Simulation summary

With rev-vdW-DF2, we obtain for acac adsorbed on Al-terminated θ-CuAl2(001) precovered with 8.2 O per nm² (1.83 nm² cell, acac: acetylacetonate) (remark: the surface itself rearranges; the layer rearranges into a lower form than its reference; the layer has a lower arrangement that the search missed; the search may have missed a lower arrangement of the layer) a q_Bader(ads) of -2.30 e, an adsorbate-induced work function change of -0.17 eV and a highest adsorbate normal-mode frequency (harmonic approximation) of 3050 cm-1.
With rev-vdW-DF2, we obtain for the AlCl2 adsorbate on Rh(100) (remark: some starts fell apart, so it may be short-lived) a q_Bader(ads) of 0.64 e, an adsorbate-induced work function change, one adsorbate per 1.16 nm² of 0.44 eV and a highest adsorbate normal-mode frequency (harmonic approximation) of 506 cm-1.
Calculations on Mo(C6H6)2 adsorbed on Mo(321) with a precoverage of 6.6 CO nm⁻² (1.67 nm² cell) with rev-vdW-DF2 (remark: a bond is so stretched that an adsorbate may be little more than its pieces) yield a q_Bader(ads) of -1.14 e, an adsorbate-induced work function change of -0.75 eV and a highest adsorbate normal-mode frequency (harmonic approximation) of 3146 cm-1.
With rev-vdW-DF2, we obtain for OH adsorbed on Ir(111) precovered with 1.9 hfac per nm² (1.61 nm² cell, hfac: hexafluoroacetylacetonate) (remark: the layer rearranges into a higher form than its reference, and a lower one may exist) a q_Bader(ads) of -0.37 e, an adsorbate-induced work function change of 0.03 eV and a highest adsorbate normal-mode frequency (harmonic approximation) of 3522 cm-1.
With rev-vdW-DF2, we obtain for adsorbed Si3H8 on NiSi(111) (mixed Ni/Si termination, CO precoverage 8.6 nm⁻²) (1.16 nm² cell) (remark: the surface itself rearranges) a q_Bader(ads) of 0.05 e, an adsorbate-induced work function change of -0.16 eV and a highest adsorbate normal-mode frequency (harmonic approximation) of 2174 cm-1.
Calculations on SiMe2(NMe2)2 adsorbed on bare hexagonal La2O3(0001) (coverage 0.83 per nm², intact) with r²SCAN+rVV10 yield a total Bader charge summed over the adsorbate atoms, net of nuclear charge of 0.06 e and an adsorbate-induced shift of the vacuum level of 0.14 eV.
Calculations on NbF5 on the Si-terminated (10-12) surface of NbSi2 precovered with 5.2 I/nm² (1.53 nm² cell) with rev-vdW-DF2 yield a q_Bader(ads) of -0.23 e, an adsorbate-induced work function change of 0.44 eV and a highest adsorbate normal-mode frequency (harmonic approximation) of 673 cm-1.
Calculations on MoO2Br/Mo3Si(110) (Si-terminated, Si precoverage 17.7 nm⁻²) (1.35 nm² cell) with rev-vdW-DF2 (remark: the surface itself rearranges; the search may have missed a lower arrangement of the layer) yield a q_Bader(ads) of -2.41 e, an adsorbate-induced work function change of 0.30 eV and a highest adsorbate normal-mode frequency (harmonic approximation) of 667 cm-1.